{"formula": "InMn", "sg": "P4/mmm", "xc": "DFT (r2SCAN)", "density of states within about 0.2 eV of the Fermi level [states/eV per atom]": 0.625, "mean Fermi velocity [10⁵ m/s]": 5.048, "spin polarisation near the Fermi level [%]": -43.34, "largest spin moment on one atom [μB]": 3.849}
{"formula": "NiWP", "sg": "P-62m", "xc": "OFR2", "remark": "doubtful: the average over energy may be far from the value at the Fermi level itself, and can even change the other way", "density of states within about 0.2 eV of the Fermi level [states/eV per atom]": 0.682}